[DFT (LDA)] HfZrO₄ in P2₁/m, no. 11, (010) slab, film 5.4 angstroms in thickness (remark: doubtful: it includes the strain energy of another functional's geometry): E_surf = 2.09 J/m2